Calculated properties

Within HSE06 ΔSCF on r2SCAN+rVV10 geometries, a W atom (in F5W; bonded to 5 F, and to O of the surface) of the adsorbed product of the step O-H* + WF6 → O-WF5* + HF on Si0.5Ge0.5(100), with OH on each dimer's Si and H on its Ge, on alternate sides of the row (coverage 0.82 per nm²) (remark: not checked against measurements; one random arrangement of the alloy; the product may have lower forms; less sure, as electrons probably drifted into a level that the hole pulls down; less sure for a transition metal in a compound) is found to have a W 4f7/2 binding energy shift relative to W bonded to 6 F in gas-phase WF6 of -5.57 eV. A W atom (in F4HO2W; bonded to 4 F and O, and to O of the surface) of the adsorbed product of the step O-WF5* + H2O2 → O-WF4(OOH)* + HF (earlier: WF6 binds at O-H and loses F as HF) on (101) surface of α-cristobalite SiO2 with a single-silanol density of 4.9 nm⁻² (adsorbed at an areal density of 0.61/nm²) was studied in PBEsol ΔSCF on r2SCAN+rVV10 geometries (remark: not checked against measurements; the product may have lower forms; less sure, as electrons probably drifted into a level that the hole pulls down; less sure for a transition metal in a compound), where its W 4f7/2 binding energy shift relative to W bonded to 6 F in gas-phase WF6 equals -2.93 eV. A W atom (bonded to 4 N, and to O of the surface) of intact adsorbed W(NtBu)2(NMe2)2 on hydroxylated monoclinic HfO2 (-111) facet with 2.3 terminal OH and 2.3 μ-OH groups per nm² (adsorbed at an areal density of 0.57/nm²) was studied in r2SCAN ΔSCF on r2SCAN+rVV10 geometries (remark: not checked against measurements; at best metastable, as a reacted form is lower; less sure for a transition metal in a compound), where its core-level W 4f7/2 binding-energy shift (relative to W bonded to 4 N in gaseous W(NtBu)2(NMe2)2) equals 0.35 eV, its initial-state part of the W 4f7/2 shift (relative to W bonded to 4 N in gaseous W(NtBu)2(NMe2)2) equals 1.25 eV and its final-state (screening) part of the W 4f7/2 shift (relative to W bonded to 4 N in gaseous W(NtBu)2(NMe2)2) equals -0.90 eV. Within PBEsol ΔSCF on r2SCAN+rVV10 geometries, a W atom (in F5W; bonded to 5 F, and to N of the surface) of the adsorbed product of the step N-H* + WF6 → N-WF5* + HF on (111) face of TiN with NH filling all positions of the missing next nitrogen layer (adsorbed at an areal density of 1.08/nm²) (remark: not checked against measurements; an idealized termination; the product may have lower forms; less sure for a transition metal in a compound) is found to have a W 4f7/2 BE shift from W with 6 bonded F neighbors in WF6 vapor (WF of the adsorbate-free surface added) of -8.42 eV.